First-principles data

Hg2F [P-3m1] / rVV10 / computed bandgap: 0.00 eV
ScGaN2 [P3m1] / PBE0 / computed bandgap: 4.10 eV
germanium phosphide, 2D sheet, both in-plane lattice constants changed by +1.2% / HSE06@PBE / computed bandgap: 2.30 eV
tetragonal Li2NbO6Ta [I4mm, #107], +1.5% (001) biaxial strain / HSE06@PBE / computed bandgap: 3.79 eV